Computed values

## gas-phase reaction Al(iPr-amd)I2 → AlHI2 + CH3CH(CH3)NC(CH3)NC(CH3)CH3, iPr-amd: N,N'-diisopropylacetamidinate
CCSD(T)//PBE0-D3(BJ) results
remark: not checked against measurements
298 K enthalpy of reaction: 314.0 kJ/mol

## gas-phase reaction AlH2Br → AlBr + H2
PBE0-D3(BJ) results
remark: not checked against measurements
298 K enthalpy of reaction: 69.3 kJ/mol
ΔS$_{rxn}$ (298 K, 1 bar): 105 J/(mol K)

## gas-phase abstraction pathway from GaF$_3$ + H to GaF$_2$ + HF
CCSD(T)//ωB97X-D3(BJ) results
H(products) − H(reactants) at 298 K: -45.4 kJ/mol

## the gas-phase reaction Al(NEt2)3 + H2O → Al(NEt2)2(OH) + HNEt2
ωB97M(2)//PBE0-D3(BJ) results
remark: not checked against measurements
molar enthalpy of reaction, Δ_rH_m, at 298 K: -53.4 kJ/mol

## the gas-phase reaction Al(Me-amd)(CH3)2 → Al(CH3NC(CH2)NCH3)(CH3) + CH4, Me-amd: N,N'-dimethylacetamidinate
ωB97M(2)//PBE0-D3(BJ) results
remark: not checked against measurements
298 K enthalpy of reaction: 133.9 kJ/mol

## gas-phase formation of GeH$_3$Cl and SiH$_3$Cl from GeH$_4$ and SiH$_2$Cl$_2$ via ligand exchange
ωB97M-V//ωB97X-D3(BJ) results
remark: not checked against measurements
H(products) − H(reactants) at 298 K: 29.0 kJ/mol
reaction Gibbs free energy (T = 100 °C, p = 1 bar): 25.1 kJ/mol
reaction Gibbs free energy (T = 200 °C, p = 1 bar): 24.0 kJ/mol
reaction Gibbs free energy (T = 300 °C, p = 1 bar): 23.0 kJ/mol
reaction Gibbs free energy (T = 400 °C, p = 1 bar): 21.9 kJ/mol

## the gas-phase reaction NiI2 → NiI + I
ωB97M(2)//PBE0-D3(BJ) results
remark: not checked against measurements; spin-orbit coupling is treated only roughly
298 K enthalpy of reaction: 221.6 kJ/mol

## gas-phase reaction Ru(chd)(CO)2 + SiH(OSiH3)3 → RuH(Si(OSiH3)3)(chd)(CO)2, second reactant: a molecular model of a hydride; surface modeled: silica; chd: 1,3-cyclohexadiene
r2SCAN-D4//ωB97X-D3(BJ) results
remark: not checked against measurements; the bond is only partly broken in the product
H(products) − H(reactants) at 298 K: -118.4 kJ/mol